ordered Ti2Ge0.5Si0.5 in P4/mcc, tetragonal by PBEsol => c33 298.9 GPa, c44 125.9 GPa, Poisson's ratio from the Hill-averaged bulk and shear moduli 0.213, aggregate compressional wave velocity V_P 7.320 km s⁻¹, v_t (polycrystal) 4.421 km s⁻¹, θ_D from the mean sound velocity 584.1 K
Sn5Ge3Si4 in P3m1 by LDA => c33 144.2 GPa, c44 31.41 GPa, Poisson's ratio from the Hill-averaged bulk and shear moduli 0.271, Vickers hardness (empirical model) 5.106 GPa
TiCo2P2 in P-3m1, trigonal by PBEsol => c33 282.3 GPa, c44 104.6 GPa, Poisson's ratio from the Hill-averaged bulk and shear moduli 0.303, aggregate compressional wave velocity V_P 7.168 km s⁻¹, v_t (polycrystal) 3.809 km s⁻¹, θ_D from the mean sound velocity 544.2 K
RuPtNi3Al5 in P4mm, tetragonal by PBEsol => c33 263.0 GPa, c44 114.3 GPa, Poisson's ratio from the Hill-averaged bulk and shear moduli 0.315, aggregate compressional wave velocity V_P 6.033 km s⁻¹, v_t (polycrystal) 3.138 km s⁻¹, θ_D from the mean sound velocity 449.9 K